DFT results

Q: What does r2SCAN on r2SCAN+rVV10 geometries give for a free-standing (110) film of 4 cation layers cut from polar orthorhombic (Pca21) HfO2 (polar axis c, bare) (remark: not checked against measurements; it may have no barrier to the lower form; only metastable)?
A: The surface energy γ (mean of both faces) is 1.74 J/m², the energy above the bulk monoclinic (P21/c) polymorph is 1054.2 meV per cation and the absolute value of the vacuum-level discontinuity across the film is 0.00 eV.

Task: estimate the r2SCAN+rVV10 result for a freestanding (110)-oriented rutile SnO2 (P42/mnm) film 2 cation layers thick (bare) (remark: not checked against measurements).
Answer: surface energy γ (mean of both faces) 1.39 J/m², relative energy with respect to the bulk rutile phase (P42/mnm) 931.5 meV per cation and absolute value of the vacuum-level discontinuity across the film 0.00 eV

Q: What does LDA on r2SCAN+rVV10 geometries give for a free-standing (111) film of 5 cation layers cut from cubic (fluorite, Fm-3m) CeO2 (in-plane lattice relaxed, with areas as cut, bare) (remark: not checked against measurements)?
A: The surface energy γ (mean of both faces) is 0.89 J/m², the energy referenced to bulk c-fluorite (Fm-3m) is 282.2 meV per cation and the absolute value of the vacuum-level discontinuity across the film is 0.01 eV.

Q: What does LDA on rescaled PBEsol geometries give for the (375) surface plane of NiSi2 (nickel disilicide) (fluorite structure, unreconstructed, terrace ending in a whole Si-Ni-Si layer, vicinal to (111), third lowest-energy edge termination in PBEsol at midway chemical potentials, whose least coordinated atom is Ni with 4 neighbours, with 1 fewer Si atom per period than the crystal and its terraces would have) (remark: not checked against measurements)?
A: The surface energy γ (chemical potentials midway between the pure elements' limits) is 1.58 J/m².

Task: estimate the one-shot HSE06 on r2SCAN+rVV10 orbitals and geometries result for a free-standing Hf0.5Zr0.5O2 slab (parent phase: antipolar orthorhombic Pbca, orientation: (211), cation layers: 5) (indexed on a 10.0 × 5.2 × 5.1 Å cell, Hf and Zr in alternate planes, in-plane lattice relaxed, with areas as cut, bare) (remark: not checked against measurements).
Answer: surface energy γ (mean of both faces) 1.14 J/m², energy above the bulk monoclinic (P21/c) polymorph 376.2 meV per cation and ΔE_bulk of the parent phase relative to the m-phase (P21/c) 54.8 meV per cation

Q: What does r2SCAN on r2SCAN+rVV10 geometries give for a free-standing (100) film of 6 cation layers cut from α-PbO2-type (Pbcn) GeO2 (indexed on a 4.3 × 5.3 × 4.8 Å cell, with 3 H2O taken up on each face per 25 Å² cell) (remark: the same calculation in r2SCAN+rVV10 missed its lab check)?
A: The surface energy γ (mean of both faces, relative to the crystal and free H2O at 0 K) is -0.68 J/m² and the [E(slab + n H2O) − E(bare slab) − n E(H2O)]/n is -1.317 eV.

Task: estimate the LDA on rescaled PBEsol geometries result for the (533) surface plane of W (tungsten) in Im-3m, cubic (unreconstructed, vicinal to (211)) (remark: not checked against measurements).
Answer: surface energy γ 3.95 J/m²
Measurements on W (Im-3m) find a mean surface energy of 2.9 J/m² (crystal-vapour).

Q: What does PBEsol give for the (0 1 -1 11) surface of Ti (titanium) in P6_3/mmc, hexagonal (unreconstructed, vicinal to (0001)) (remark: not checked against measurements)?
A: The surface energy γ is 2.23 J/m².

Q: What does LDA on rescaled PBEsol geometries give for the (7 11 9) surface of TiN in Fm-3m (unreconstructed, vicinal to Ti-ended (111), lowest-energy edge termination in PBEsol at midway chemical potentials, whose least coordinated atom is Ti with 3 neighbours, with 1 more N atom per period than the crystal and its terraces would have) (remark: not checked against measurements)?
A: The surface energy γ (chemical potentials midway between the pure elements' limits) is 3.94 J/m².

Task: estimate the LDA on r2SCAN+rVV10 geometries result for a free-standing (0001) film of 4 cation layers cut from hexagonal (P-3m1) La2O3 (indexed on a 3.9 × 3.9 × 6.1 Å cell, 2×2 cell, with 1 × (3 O replaced by 2 N) on each face per 53 Å² cell) (remark: not checked against measurements).
Answer: surface energy γ (mean of both faces, relative to the crystal and free NH3 and H2O at 0 K) 3.11 J/m², energy relative to the bulk hexagonal (P-3m1) phase and free NH3 and H2O at 0 K 1296.8 meV per cation, ΔE per 3 O → 2 N substitution (vs. bare film, NH3 in, H2O out, negative if favorable) 7.151 eV and absolute value of the vacuum-level discontinuity across the film 0.00 eV

Task: estimate the r2SCAN on r2SCAN+rVV10 geometries result for a self-standing TiO2(010) film of 6 cationic layers derived from the bulk brookite structure (indexed on a 9.2 × 5.4 × 5.1 Å cell, with 2 HF taken up on each face per 47 Å² cell) (remark: not checked against measurements).
Answer: surface energy γ (mean of both faces, relative to the crystal and free HF at 0 K) 0.01 J/m² and [E(slab + n HF) − E(bare slab) − n E(HF)]/n -1.547 eV

Task: estimate the one-shot HSE06 on r2SCAN+rVV10 orbitals and geometries result for free-standing Al2O3(-201) (θ parent phase, C2/m, thickness of 6 cation layers) (indexed on a 11.8 × 2.9 × 5.6 Å cell, 2×1 cell, with 2 H2O taken up on each face per 41 Å² cell) (remark: the same calculation in r2SCAN+rVV10 missed its lab check).
Answer: surface energy γ (mean of both faces, relative to the crystal and free H2O at 0 K) -0.10 J/m² and [E(slab + n H2O) − E(bare slab) − n E(H2O)]/n -1.737 eV

Q: What does one-shot HSE06 on r2SCAN+rVV10 orbitals and geometries give for a free-standing ZrO2 slab (parent phase: antipolar orthorhombic Pbca, orientation: (100), cation layers: 6) (indexed on a 10.1 × 5.3 × 5.1 Å cell, bare) (remark: not checked against measurements; it may have no barrier to the lower form; only metastable)?
A: The surface energy γ (mean of both faces) is 1.75 J/m² and the energy above the bulk monoclinic (P21/c) polymorph is 543.1 meV per cation.

Q: What does r2SCAN+rVV10 on rescaled PBEsol geometries give for the (354) surface of Co in Fm-3m (unreconstructed, vicinal to (111)) (remark: not checked against measurements)?
A: The surface energy γ is 2.94 J/m².
In the lab, Co (Fm-3m) shows a mean surface energy of 2.282 J/m² (high temperature, near melting point).

Q: What does PBEsol give for the (354) surface plane of Pt (platinum) in Fm-3m, cubic (unreconstructed, vicinal to (111)) (remark: not checked against measurements)?
A: The surface energy γ is 2.02 J/m².
Experimentally, Pt (Fm-3m) has a mean surface energy of 2.28 J/m² (solid at melting point).

Q: What does r2SCAN on r2SCAN+rVV10 geometries give for a (0001) slab in vacuum with 2 cation layers cleaved from bulk wurtzite AlN (space group P6_3mc) (2×2 cell, with 3 × (OH⁻ added on the positive face and H⁺ added on the negative face) per 33 Å² cell) (remark: not checked against measurements; it may have no barrier to the lower form; only metastable)?
A: The surface energy γ (mean of both faces, relative to the crystal and free H2O at 0 K) is 0.05 J/m² and the E_rel (refs. bulk P63mc WZ and free H2O, 0 K) is 25.3 meV per cation.